Simulation summary

We ran DFT (r2SCAN) on AgAl2CuO4 in P-6m2, #187 (+1% biaxial (0001) strain at constant perpendicular cell length) (remark: doubtful: two programs disagree under PBEsol) and found that its calculated E_gap is 1.30 eV.
We ran MN15-L on La2Sc3P4As in Imm2 (+2.4% biaxial strain in the (010) plane, other dimensions held) and found that its average DOS within approximately ±0.2 eV of the Fermi level is 0.065 states/eV per atom.
We ran DFT (r2SCAN) on CrMoRu in Imma, #74 and found that its V/N is 13.8 Å3/atom.
We ran DFT (r2SCAN) on H6SnSr in Fm-3m, #225 and found that its lowest q = 0 optical phonon frequency ν_opt (minus sign if imaginary) is -184.7 cm^-1.
We ran MS0 on SrTiPt in P4/nmm and found that its E_form is -0.68 eV per atom.
When MnCd3O4 in Pmmm is calculated with DFT-PBEsol (remark: not the ground state; without LO-TO splitting), the highest-frequency Γ mode without LO–TO splitting is 441 cm^-1.
When Ag2Cu2Se4Ti in I-42m, #121 is calculated with PBE0, the calculated E_gap is 2.89 eV.
When In2SSb2SeTe4 in Cm, #8 is calculated with PET-MAD-S 1.6+D3(BJ) (machine-learned potential), the bulk elastic modulus is 29 GPa.